## GdAg12Cd11ZnGa11Te36 [Cm], (110) surface
r2SCAN+rVV10 results
specific surface energy: 0.45 J/m²

## MnFe6Si [Pm-3], (321) surface
r²SCAN results
specific surface energy: 2.17 J/m²